Relaxed structures from a DFT study of a Si dangling bond (backed by two Si and one O) near the interface of SiO2 on Si(001)

They can include metastable forms and reference structures, such as a clean host or a free molecule. Learned potentials proposed many of the starting structures, and made any amorphous part.

A reaction's end (FH7O87Si166), relaxed in r2SCAN:
261
Lattice="12.1738 0 0 0 12.1738 0 -0.3008 0.1299 29.8115" pbc="T T T"
O 5.98 6.067 0.096
Si 9.368 11.246 0.109
O 3.82 1.387 0.207
Si 2.472 8.947 0.399
Si 2.269 0.922 0.534
O 10.427 10.086 0.474
Si 4.491 5.549 0.633
Si 11.737 7.674 0.624
Si 7.123 10.563 0.625
Si 5.298 1.921 0.694
Si 11.917 3.906 0.726
Si 7.469 6.614 0.662
Si 9.569 3.282 0.888
O 9.888 0.302 1.009
Si 2.332 10.98 1.676
Si 3.527 7.338 1.82
Si 6.122 0.078 1.92
Si 1.124 2.432 1.944
Si 7.213 8.585 1.926
Si 10.917 9.428 1.918
Si 8.422 4.964 2.029
Si 12.11 5.866 1.977
Si 4.83 3.735 2.067
Si 9.67 1.393 2.214
Si 4.182 11.559 3.142
Si 5.334 8.007 3.236
Si 0.523 10.415 3.159
Si 2.927 3.139 3.312
Si 1.773 6.639 3.255
Si 9.048 9.09 3.326
Si 7.813 0.687 3.43
Si 11.59 1.781 3.445
Si 6.652 4.283 3.406
Si 10.256 5.554 3.381
Si 1.132 8.548 4.539
Si 3.553 1.219 4.559
Si 6 6.178 4.639
Si 4.759 9.802 4.625
Si 10.884 3.678 4.69
Si 2.371 4.916 4.72
Si 8.449 10.959 4.665
Si -0.041 12.108 4.718
Si 7.212 2.481 4.785
Si 9.659 7.341 4.756
Si 1.787 0.608 6.015
Si 5.339 1.834 6.018
Si 0.527 4.305 6.045
Si 4.208 5.528 6.037
Si 11.529 7.97 6.017
Si 2.937 9.155 5.97
Si 6.602 10.367 6.008
Si 10.268 11.555 6.043
Si 9.072 3.072 6.076
Si 7.807 6.735 6.057
Si 9.675 1.227 7.395
Si 1.149 2.453 7.366
Si 4.783 3.676 7.38
Si 8.435 4.903 7.411
Si -0.067 6.135 7.39
Si 3.572 7.354 7.377
Si 7.21 8.559 7.408
Si 10.885 9.755 7.416
Si 2.363 10.965 7.379
Si 5.991 12.193 7.376
Si 7.828 0.636 8.731
Si 11.5 1.855 8.741
Si 2.962 3.077 8.738
Si 10.275 5.522 8.748
Si 1.758 6.726 8.748
Si 4.177 11.572 8.747
Si 6.606 4.272 8.758
Si 5.393 7.939 8.767
Si 9.048 9.145 8.771
Si 0.536 10.393 8.757
Si -0.072 0.051 10.118
Si 3.566 1.245 10.091
Si 7.237 2.456 10.111
Si 10.902 3.691 10.104
Si 2.379 4.899 10.111
Si 5.993 6.095 10.133
Si 9.642 7.306 10.136
Si 1.128 8.549 10.095
Si 4.788 9.766 10.119
Si 8.439 10.997 10.101
Si 5.395 1.844 11.446
Si 2.952 9.137 11.448
Si 1.75 0.659 11.482
Si 9.067 3.098 11.463
Si 0.572 4.276 11.47
Si 4.176 5.494 11.521
Si 7.82 6.683 11.51
Si 11.482 7.929 11.46
Si 6.614 10.397 11.464
Si 10.262 11.625 11.46
Si 9.684 1.297 12.827
Si -0.027 6.103 12.807
Si 7.195 8.554 12.795
Si 10.833 9.768 12.778
Si 2.334 10.961 12.774
Si 5.998 12.224 12.831
Si 1.19 2.483 12.89
Si 4.811 3.636 12.851
Si 8.449 4.86 12.911
Si 3.541 7.345 12.858
Si 8.992 9.205 14.137
Si 0.501 10.327 14.1
Si 4.144 11.55 14.137
Si 7.831 0.748 14.168
Si 11.503 1.904 14.216
Si 10.356 5.51 14.175
Si 5.383 7.977 14.174
Si 3.052 3.01 14.288
Si 6.586 4.224 14.278
Si 1.742 6.692 14.25
Si 9.714 7.388 15.432
Si -0.091 12.161 15.434
Si 5.985 6.157 15.495
Si 8.362 11.077 15.464
Si 3.595 1.102 15.632
Si 10.936 3.723 15.634
Si 2.509 4.887 15.605
Si 1.058 8.541 15.559
Si 4.775 9.78 15.559
Si 7.155 2.394 15.755
Si 7.946 6.582 16.669
Si 10.29 11.433 16.746
Si 1.786 0.103 16.82
Si 2.832 9.348 16.83
Si 6.431 10.929 16.798
Si 8.905 3.56 16.883
Si 0.691 4.329 16.941
Si 11.254 8.436 16.872
Si 5.539 1.055 17.009
Si 4.309 5.573 17.015
O 8.306 5.06 17.177
O 10.723 9.936 17.198
O 2.331 10.82 17.329
O 0.425 5.785 17.62
H 4.796 4.344 17.714
O 7.84 7.627 17.916
O 1.278 0.765 18.217
O 1.029 3.346 18.205
O 3.063 8.418 18.17
O 6.875 10.159 18.191
O 10.123 12.208 18.196
H 9.872 0.965 18.265
O 9.29 3.07 18.417
O 11.328 7.836 18.386
Si 4.134 7.288 18.662
Si 7.018 8.672 18.828
Si 11.727 6.354 18.857
O 10.401 5.454 19.007
O 5.527 8.072 18.974
Si 1.587 2.096 19.062
Si 4.61 1.36 19.209
O 3.198 2.203 19.252
H 11.168 11.244 19.505
Si 9.686 4.139 19.603
O 4.334 12.03 19.804
F 11.726 10.658 19.973
O 3.718 6.642 20.099
O 5.625 2.148 20.198
O 0.445 6.383 20.183
O 7.833 8.811 20.213
O 8.388 4.613 20.409
O 0.789 1.976 20.467
O 10.765 3.411 20.521
H 2.131 11.022 20.581
O 6.062 5.709 20.801
Si 3.465 11.403 21.047
O 8.001 1.468 21.065
O 8.714 11.145 21.143
O 10.583 0.884 21.158
Si 11.546 2.195 21.213
Si 4.681 6.347 21.377
H 1.819 8.764 21.417
Si 6.557 2.032 21.515
Si 7.269 4.921 21.517
Si 8.113 9.697 21.538
Si 9.103 0.441 21.661
Si 0.54 6.942 21.692
O 4.179 10.098 21.683
O 1.777 7.953 21.929
O 11.293 7.631 22.034
O 6.744 3.514 22.133
O 3.348 0.362 22.199
O 5.06 7.697 22.173
O 3.998 5.238 22.332
O 6.701 9.832 22.303
O 9.172 9.025 22.536
O 5.868 1.068 22.632
O 0.784 5.662 22.645
Si 5.22 9.249 22.574
O 11.792 2.647 22.745
O 7.798 5.842 22.742
Si 4.343 1.134 23.207
O 3.908 2.682 23.172
O 9.975 4.563 23.201
Si 10.384 8.229 23.216
O 9.009 0.55 23.275
Si 3.878 4.229 23.587
Si 11.004 3.51 23.868
Si 8.959 5.645 23.852
O 9.746 7.029 24.109
Si 1.081 5.299 24.185
O 11.292 9.14 24.21
O 4.97 9.418 24.176
O 2.456 4.485 24.3
O 11.289 0.235 24.455
Si 9.842 0.937 24.596
O 4.249 0.442 24.675
O 5.046 4.503 24.684
O 10.098 2.522 24.766
O -0.092 4.327 24.752
O 1.15 6.663 25.029
O 1.696 11.993 24.95
O 4.805 7.044 25.125
O 8.375 5.104 25.25
Si 5.43 8.501 25.436
O 7.058 8.492 25.586
Si 0.219 12.155 25.596
Si 11.179 9.372 25.82
Si 3.086 12.273 25.75
O 9.059 0.442 25.896
Si 4.945 5.615 25.858
O 9.585 9.426 26.077
O -0.243 10.745 26.287
Si 1.117 7.374 26.476
O 2.257 8.523 26.501
O 0.314 1.314 26.557
O 11.86 8.13 26.627
Si 8.071 9.258 26.602
O 2.91 1.395 26.718
Si 7.748 5.067 26.732
O 3.306 11.005 26.723
O 3.674 5.254 26.767
O 6.28 5.74 26.751
O 7.452 10.744 26.809
O 4.818 8.974 26.864
O 7.46 3.544 27.174
Si 3.325 9.478 27.248
Si 8.273 12.087 27.181
Si 1.558 1.926 27.447
O 1.748 3.547 27.608
O 1.38 6.207 27.591
O 8.737 5.865 27.745
O 7.265 1.026 27.758
Si 2.473 5.005 27.809
O 8.173 8.461 28.003
Si 7.286 2.51 28.397
O 9.323 11.722 28.355
Si 8.743 7.144 28.776
O 3.029 9.381 28.839
O 1.276 1.207 28.875
H -0.157 4.276 29.129
O 5.894 2.613 29.237
H 6.037 10.478 29.193
O 8.564 2.791 29.341
O 3.157 5.15 29.274
O 10.272 7.418 29.313
O 0.675 8.455 29.806

A reaction's end (FH7O87Si166), relaxed in HSE06:
261
Lattice="12.1738 0 0 0 12.1738 0 -0.3008 0.1299 29.8115" pbc="T T T"
O 0.977 8.326 0.027
O 5.983 6.074 0.125
Si 9.379 11.258 0.127
O 3.824 1.367 0.256
Si 2.471 8.951 0.418
O 10.438 10.107 0.507
Si 2.271 0.914 0.562
Si 4.494 5.551 0.643
Si 11.735 7.68 0.648
Si 7.136 10.568 0.648
Si 5.301 1.903 0.729
Si 7.471 6.622 0.683
Si 11.913 3.906 0.761
Si 9.569 3.288 0.925
O 9.878 0.32 1.025
Si 2.331 10.976 1.703
Si 3.527 7.337 1.832
Si 7.214 8.59 1.947
Si 10.919 9.432 1.941
Si 6.125 0.067 1.951
Si 1.123 2.428 1.966
Si 12.109 5.871 1.999
Si 4.829 3.735 2.076
Si 8.421 4.974 2.052
Si 9.667 1.396 2.239
Si 5.332 8.008 3.248
Si 0.525 10.412 3.182
Si 4.181 11.552 3.163
Si 2.927 3.139 3.323
Si 1.775 6.639 3.268
Si 9.048 9.09 3.343
Si 6.649 4.285 3.418
Si 10.256 5.557 3.399
Si 7.813 0.684 3.454
Si 11.591 1.777 3.462
Si 3.552 1.218 4.567
Si 5.997 6.178 4.646
Si 1.133 8.544 4.553
Si 4.757 9.798 4.64
Si 10.882 3.677 4.697
Si 2.371 4.915 4.728
Si 8.449 10.956 4.681
Si -0.043 12.105 4.734
Si 7.209 2.482 4.796
Si 9.658 7.342 4.771
Si 1.786 0.608 6.021
Si 5.335 1.833 6.023
Si 0.525 4.304 6.048
Si 4.207 5.528 6.042
Si 11.529 7.969 6.025
Si 2.935 9.152 5.98
Si 6.599 10.365 6.017
Si 9.07 3.073 6.08
Si 7.804 6.735 6.062
Si 10.265 11.554 6.054
Si 9.671 1.228 7.396
Si 1.145 2.453 7.366
Si 4.778 3.675 7.38
Si 8.431 4.902 7.412
Si -0.071 6.132 7.391
Si 3.57 7.351 7.38
Si 7.207 8.557 7.411
Si 10.882 9.753 7.421
Si 2.361 10.964 7.381
Si 5.988 12.194 7.377
Si 7.823 0.638 8.729
Si 11.495 1.857 8.737
Si 2.957 3.077 8.735
Si 10.272 5.52 8.744
Si 1.754 6.723 8.744
Si 4.174 11.573 8.743
Si 6.602 4.27 8.752
Si 5.391 7.936 8.765
Si 9.044 9.142 8.769
Si 0.532 10.394 8.754
Si -0.076 0.054 10.108
Si 3.561 1.245 10.084
Si 7.232 2.457 10.106
Si 10.896 3.691 10.098
Si 2.371 4.897 10.104
Si 5.987 6.089 10.123
Si 9.636 7.302 10.128
Si 1.122 8.547 10.083
Si 4.786 9.765 10.108
Si 8.435 10.997 10.091
Si 5.389 1.846 11.436
Si 11.477 7.924 11.445
Si 2.947 9.136 11.427
Si 6.61 10.398 11.449
Si 10.257 11.629 11.443
Si 1.743 0.664 11.47
Si 9.06 3.101 11.456
Si 0.565 4.275 11.46
Si 4.169 5.492 11.507
Si 7.814 6.673 11.496
Si 10.831 9.768 12.748
Si 2.332 10.961 12.747
Si 9.678 1.297 12.811
Si 4.801 3.637 12.838
Si -0.04 6.099 12.795
Si 3.53 7.346 12.834
Si 7.183 8.546 12.766
Si 5.997 12.225 12.815
Si 1.183 2.485 12.88
Si 8.44 4.859 12.906
Si 5.369 7.979 14.142
Si 8.986 9.197 14.091
Si 0.501 10.321 14.066
Si 4.137 11.555 14.108
Si 7.826 0.75 14.151
Si 11.492 1.908 14.199
Si 10.351 5.504 14.171
Si 1.736 6.69 14.225
Si 3.043 3.015 14.274
Si 6.572 4.223 14.265
Si 9.704 7.399 15.405
Si 8.347 11.053 15.415
Si -0.083 12.156 15.393
Si 5.965 6.164 15.465
Si 1.059 8.541 15.528
Si 4.765 9.784 15.52
Si 3.591 1.1 15.604
Si 10.917 3.712 15.631
Si 2.499 4.897 15.588
Si 7.144 2.394 15.736
Si 7.925 6.605 16.628
Si 10.289 11.399 16.649
Si 1.786 0.098 16.789
Si 11.256 8.437 16.837
Si 2.833 9.346 16.801
Si 6.42 10.929 16.757
Si 8.876 3.567 16.878
Si 0.68 4.327 16.918
Si 5.53 1.047 16.98
Si 4.301 5.58 16.996
O 8.286 5.081 17.092
O 10.754 9.946 17.212
O 2.322 10.814 17.296
O 0.388 5.775 17.601
H 4.79 4.344 17.676
F 10.03 0.148 17.928
O 7.824 7.642 17.882
O 3.07 8.411 18.13
O 6.852 10.16 18.149
O 1.275 0.763 18.182
O 1.056 3.344 18.166
O 9.19 3.138 18.422
O 11.343 7.85 18.365
Si 4.13 7.289 18.653
Si 11.704 6.35 18.839
Si 7.005 8.683 18.8
Si 1.59 2.091 19.027
O 10.365 5.477 18.988
O 5.522 8.071 18.96
Si 4.61 1.337 19.194
O 3.2 2.182 19.228
Si 9.652 4.164 19.593
H 11.565 9.658 19.682
O 4.329 12.02 19.801
O 3.722 6.641 20.091
O 5.641 2.113 20.172
O 0.401 6.368 20.171
O 7.831 8.847 20.174
O 0.776 1.971 20.423
O 10.741 3.393 20.464
O 8.408 4.663 20.46
O 11.932 10.043 20.484
H 11.665 10.966 20.478
H 2.143 11.03 20.601
O 6.076 5.74 20.808
O 10.608 0.845 21.141
O 8.013 1.463 21.08
Si 3.475 11.407 21.062
Si 11.53 2.194 21.161
O 8.72 11.141 21.173
Si 4.683 6.353 21.371
H 1.191 9.015 21.394
Si 6.558 2.018 21.499
Si 7.257 4.927 21.536
Si 8.109 9.686 21.529
Si 9.116 0.441 21.667
Si 0.502 6.975 21.664
O 4.213 10.133 21.712
O 1.543 8.195 21.772
O 6.72 3.507 22.097
O 11.191 7.445 22.087
O 3.356 0.38 22.202
O 5.016 7.701 22.183
O 4.024 5.225 22.318
O 6.71 9.79 22.308
O 9.17 8.989 22.499
O 5.873 1.066 22.625
O 0.958 5.744 22.599
Si 5.218 9.245 22.59
O 11.768 2.668 22.686
O 7.745 5.805 22.803
Si 4.356 1.137 23.213
O 3.934 2.685 23.192
O 9.96 4.583 23.213
Si 10.334 8.172 23.227
O 9.052 0.578 23.279
Si 3.912 4.234 23.584
Si 11.02 3.535 23.83
Si 8.924 5.626 23.892
Si 1.145 5.335 24.14
O 9.649 7.036 24.164
O 11.267 9.091 24.19
O 4.987 9.408 24.193
O 2.497 4.497 24.3
O 11.317 0.245 24.464
Si 9.879 0.96 24.604
O 4.261 0.445 24.682
O -0.053 4.371 24.658
O 5.076 4.525 24.677
O 10.158 2.541 24.763
O 1.196 6.677 25.017
O 1.716 11.994 24.955
O 4.806 7.052 25.171
O 8.386 5.053 25.292
Si 5.436 8.508 25.465
O 7.06 8.506 25.621
Si 0.241 12.139 25.601
Si 11.188 9.343 25.798
Si 3.101 12.274 25.758
O 9.094 0.473 25.908
Si 4.96 5.61 25.87
O 9.603 9.411 26.088
O -0.225 10.714 26.249
Si 1.141 7.364 26.47
O 2.268 8.52 26.53
O 0.335 1.277 26.587
O 11.879 8.109 26.607
Si 8.091 9.264 26.619
O 2.924 1.388 26.732
O 3.306 11.007 26.733
Si 7.752 5.058 26.767
O 3.7 5.208 26.776
O 6.291 5.739 26.762
O 7.497 10.759 26.814
O 4.821 8.992 26.887
O 7.448 3.549 27.228
Si 8.312 12.102 27.191
Si 3.327 9.486 27.269
Si 1.574 1.908 27.468
O 1.759 3.53 27.63
O 1.403 6.186 27.571
O 7.299 1.031 27.774
Si 2.491 4.987 27.811
O 8.736 5.87 27.771
O 8.189 8.469 28.021
Si 7.294 2.502 28.435
O 9.346 11.731 28.375
Si 8.746 7.152 28.795
O 1.297 1.2 28.899
O 3.023 9.398 28.859
H -0.165 4.268 29.162
H 6.047 10.484 29.219
O 5.904 2.573 29.273
O 3.168 5.16 29.276
O 10.269 7.421 29.342
O 8.564 2.801 29.38

A reaction's end (FH7O87Si166), relaxed in HSE06:
261
Lattice="12.1738 0 0 0 12.1738 0 -0.3008 0.1299 29.8115" pbc="T T T"
O 0.969 8.327 0.027
O 5.982 6.08 0.125
Si 9.37 11.256 0.132
O 3.824 1.374 0.246
Si 2.464 8.948 0.415
O 10.434 10.109 0.51
Si 2.273 0.921 0.567
Si 4.492 5.558 0.643
Si 11.727 7.681 0.649
Si 5.304 1.914 0.712
Si 7.468 6.623 0.691
Si 7.13 10.567 0.652
Si 11.913 3.908 0.76
Si 9.567 3.293 0.919
O 9.871 0.325 1.018
Si 2.332 10.977 1.698
Si 3.524 7.34 1.833
Si 6.123 0.076 1.943
Si 10.917 9.434 1.943
Si 1.124 2.434 1.969
Si 12.106 5.872 1.998
Si 7.211 8.591 1.952
Si 4.829 3.738 2.07
Si 8.421 4.974 2.054
Si 9.665 1.4 2.233
Si 5.329 8.011 3.249
Si 0.526 10.414 3.179
Si 4.182 11.558 3.157
Si 2.929 3.144 3.322
Si 1.772 6.642 3.267
Si 9.047 9.092 3.345
Si 7.811 0.688 3.448
Si 6.646 4.286 3.416
Si 10.255 5.558 3.399
Si 11.589 1.779 3.458
Si 3.552 1.221 4.564
Si 5.996 6.181 4.644
Si 1.134 8.548 4.551
Si 4.758 9.804 4.636
Si 10.882 3.678 4.695
Si 2.372 4.919 4.727
Si 8.448 10.961 4.678
Si -0.043 12.107 4.731
Si 7.208 2.484 4.793
Si 9.659 7.344 4.771
Si 1.787 0.611 6.017
Si 5.335 1.835 6.02
Si 0.526 4.306 6.045
Si 4.208 5.532 6.04
Si 11.53 7.973 6.023
Si 2.936 9.157 5.976
Si 6.6 10.368 6.014
Si 9.07 3.074 6.077
Si 7.804 6.736 6.059
Si 10.265 11.556 6.05
Si 9.671 1.23 7.393
Si 1.147 2.455 7.362
Si 4.781 3.678 7.377
Si 8.432 4.904 7.407
Si -0.068 6.135 7.387
Si 3.573 7.356 7.377
Si 7.21 8.56 7.406
Si 10.883 9.756 7.418
Si 2.362 10.968 7.378
Si 5.989 12.196 7.374
Si 7.824 0.64 8.726
Si 11.496 1.86 8.732
Si 2.961 3.079 8.729
Si 6.605 4.272 8.749
Si 10.273 5.523 8.738
Si 1.758 6.727 8.739
Si 4.176 11.575 8.74
Si 5.395 7.939 8.761
Si 9.044 9.146 8.767
Si 0.534 10.397 8.75
Si -0.075 0.057 10.103
Si 3.566 1.248 10.08
Si 7.232 2.459 10.103
Si 10.897 3.694 10.09
Si 2.377 4.9 10.097
Si 5.992 6.092 10.121
Si 9.638 7.304 10.122
Si 1.126 8.55 10.079
Si 4.793 9.768 10.104
Si 8.435 11.001 10.091
Si 5.392 1.848 11.436
Si 9.063 3.103 11.448
Si 0.568 4.279 11.448
Si 11.479 7.927 11.438
Si 2.956 9.135 11.419
Si 10.259 11.632 11.44
Si 1.746 0.666 11.46
Si 4.175 5.489 11.502
Si 7.818 6.678 11.495
Si 6.611 10.405 11.454
Si 10.833 9.769 12.743
Si 2.344 10.963 12.732
Si 5.997 0.059 12.822
Si 9.677 1.301 12.806
Si 4.804 3.637 12.84
Si -0.034 6.102 12.784
Si 3.54 7.343 12.825
Si 7.191 8.553 12.769
Si 1.186 2.49 12.865
Si 8.443 4.859 12.899
Si 0.518 10.312 14.043
Si 5.375 7.979 14.138
Si 8.993 9.209 14.099
Si 4.132 11.564 14.111
Si 7.829 0.764 14.155
Si 11.499 1.91 14.182
Si 10.356 5.505 14.156
Si 1.745 6.687 14.212
Si 3.037 3.015 14.269
Si 6.581 4.219 14.265
Si 9.717 7.397 15.395
Si 8.351 11.072 15.423
Si -0.068 12.149 15.354
Si 5.977 6.163 15.46
Si 1.077 8.536 15.512
Si 4.772 9.788 15.51
Si 3.579 1.111 15.611
Si 10.925 3.714 15.614
Si 2.494 4.897 15.583
Si 7.145 2.4 15.754
Si 7.941 6.603 16.622
Si 10.322 11.396 16.622
Si 1.773 0.094 16.78
Si 11.281 8.425 16.821
Si 2.843 9.35 16.79
Si 6.413 10.94 16.754
Si 8.899 3.575 16.881
Si 0.678 4.318 16.92
Si 5.519 1.046 16.977
Si 4.304 5.574 16.979
O 8.312 5.088 17.106
O 10.78 9.936 17.154
O 2.319 10.814 17.294
O 0.383 5.744 17.642
H 4.787 4.343 17.673
O 7.842 7.637 17.876
O 10.07 0.178 17.96
O 3.08 8.419 18.127
O 6.83 10.135 18.127
O 1.215 0.735 18.181
O 1.058 3.314 18.15
O 11.376 7.86 18.348
H 8.665 0.518 18.389
O 9.289 3.178 18.419
F 7.727 0.671 18.529
H 10.777 0.254 18.608
Si 4.137 7.281 18.63
Si 7.008 8.672 18.783
Si 11.728 6.383 18.866
Si 1.573 2.063 19.023
O 5.534 8.043 18.951
O 10.376 5.549 19.094
Si 4.611 1.313 19.198
O 3.179 2.13 19.224
Si 9.673 4.198 19.62
O 4.322 11.995 19.816
O 3.714 6.652 20.074
O 5.604 2.102 20.205
O 0.472 6.451 20.175
O 7.829 8.841 20.163
O 0.752 1.961 20.418
O 10.761 3.437 20.506
O 8.381 4.63 20.454
H 2.124 11.011 20.612
O 6.059 5.738 20.803
O 10.564 0.878 21.1
O 8.692 11.161 21.126
Si 3.464 11.394 21.07
O 8.002 1.513 21.173
Si 11.518 2.203 21.177
Si 4.663 6.348 21.359
H 2.027 8.637 21.367
Si 6.526 2.036 21.53
Si 7.24 4.928 21.534
Si 8.097 9.704 21.502
Si 9.094 0.443 21.669
Si 0.551 6.966 21.697
O 4.158 10.083 21.708
O 11.325 7.698 22.028
O 1.811 7.933 21.976
O 6.668 3.533 22.118
O 3.341 0.349 22.22
O 5.02 7.687 22.18
O 3.98 5.221 22.291
O 6.69 9.804 22.274
O 9.173 9.032 22.483
O 0.729 5.673 22.642
Si 5.213 9.233 22.581
O 5.843 1.084 22.66
O 11.756 2.628 22.715
O 7.762 5.819 22.781
Si 4.321 1.139 23.228
O 3.867 2.679 23.182
O 9.962 4.561 23.207
Si 10.372 8.249 23.197
O 9.065 0.485 23.283
Si 3.86 4.234 23.562
Si 10.99 3.497 23.849
Si 8.951 5.643 23.858
O 9.736 7.035 24.063
Si 1.058 5.299 24.171
O 11.249 9.159 24.216
O 4.994 9.406 24.183
O 2.443 4.511 24.27
O 11.317 0.246 24.485
Si 9.86 0.919 24.607
O 4.235 0.454 24.698
O 10.086 2.51 24.747
O -0.095 4.3 24.728
O 5.027 4.517 24.653
O 1.125 6.655 25.026
O 1.699 11.987 24.987
O 4.802 7.046 25.148
O 8.411 5.121 25.279
Si 5.43 8.499 25.456
O 7.053 8.497 25.625
Si 0.227 12.148 25.634
Si 4.94 5.603 25.848
Si 11.166 9.368 25.829
Si 3.086 12.274 25.782
O 9.077 0.433 25.909
O 9.58 9.41 26.111
O -0.253 10.736 26.3
Si 1.116 7.367 26.471
O 2.252 8.517 26.505
O 0.322 1.298 26.602
O 11.861 8.125 26.618
Si 8.067 9.263 26.636
Si 7.754 5.071 26.747
O 6.278 5.716 26.732
O 3.304 11.001 26.744
O 2.912 1.388 26.754
O 3.678 5.22 26.76
O 7.462 10.753 26.831
O 4.805 8.975 26.874
O 7.473 3.551 27.198
Si 8.289 12.092 27.198
Si 3.312 9.473 27.26
Si 1.563 1.921 27.483
O 1.753 3.542 27.635
O 1.392 6.198 27.577
O 7.292 1.04 27.767
Si 2.484 5 27.811
O 8.717 5.882 27.769
O 8.163 8.472 28.038
Si 7.297 2.518 28.417
O 9.327 11.721 28.378
Si 8.735 7.154 28.803
O 3.009 9.374 28.848
O 1.283 1.213 28.912
H -0.165 4.271 29.161
H 6.042 10.482 29.222
O 5.903 2.593 29.254
O 3.171 5.172 29.269
O 10.261 7.425 29.341
O 8.561 2.815 29.37
